Calculated properties

formula, case, functional, remark, "energy of the transition state less that on the clean surface, both relative to the gas [eV]"
the reaction Ru(C2H5)Cp(CO)2* + H* → RuCp(CO)2* + C2H6* on Ru(0001) precovered with 10.1 H per nm², 1.59 nm² cell, RPBE//rev-vdW-DF2, "the barrier may be too high, as the path starts above the reactants' lowest state; the search may have missed a lower arrangement of the layer; the clean surface's cell may differ in width", 0.44
the reaction MoH2Cp2* + H* → MoHCp2* + H2* on Mo(110) precovered with 11.4 H per nm², 1.75 nm² cell, r2SCAN+rVV10//rev-vdW-DF2, "the same calculation in rev-vdW-DF2 missed its lab check on clean surfaces' barriers; the barrier may be far too high, as the path may not begin at the reactant's lowest pose; the clean surface's value is doubtful; the clean surface's cell may differ in width", 1.08
Rh(CH₂CHCH₂)₃* + O* → Rh(CH₂CHCH₂)₂* + CH₂CHCH₂O* over Rh(111) at an O precoverage of 10.2 per nm², supercell area of 1.57 nm², RPBE//rev-vdW-DF2, "only an estimate, as no saddle converged; the clean surface's cell may differ in width; the clean surface's value is doubtful; it binds differently on the clean surface", 2.00
the reaction AlH(CH3)2* → AlH(CH3)* + CH3* on Al/Ni-terminated NiAl(110) precovered with 8.5 CO per nm², 0.94 nm² cell, RPBE//rev-vdW-DF2, it binds differently on the clean surface, 1.85
reaction Ir(acac)(CO)2* + O* → Ir(CH3C(O)CC(CH3)O)(CO)2* + OH* on Ir(111) precovered with 7.4 O per nm², "1.61 nm² cell, acac: acetylacetonate", RPBE//rev-vdW-DF2, the clean surface's cell may differ in width, 2.82
reaction Cu(dmap)2* → Cu(dmap)* + dmap* on Al-terminated θ-CuAl2(001) precovered with 5.5 CH3 per nm², "1.83 nm² cell, dmap: 1-dimethylamino-2-propoxide", RPBE//rev-vdW-DF2, "the surface itself rearranges; the layer rearranges into a higher form than its reference, and a lower one may exist; it binds differently on the clean surface", 2.13
reaction Mo(N(CH3)2)4* → Mo(N(CH3)2)3* + N(CH3)2* on Si-terminated tetragonal MoSi2(112) precovered with 6.1 Cl per nm², supercell area of 1.65 nm², optB88-vdW//rev-vdW-DF2, "the same calculation in rev-vdW-DF2 missed its lab check on clean surfaces' barriers; the surface itself rearranges; the layer rearranges into a higher form than its reference, and a lower one may exist; the search may have missed a lower arrangement of the layer; may include a further rebuilding of the surface; the clean surface's value is doubtful; it binds differently on the clean surface", 1.25